Calculated properties

[B3LYP-D4/C-PCM with 12 explicit outer waters] [Au(C2O4)2]⁻(aq), square planar, singlet, ligand bound by 4 carboxyl O; ligand, in any protonation state: oxalate: avg. d(Au–O_carboxyl) = 2.006 Å, number of solute–outer water hydrogen bonds with the solute as donor = 0.00, number of H-bonds accepted by the solute from the outer waters = 5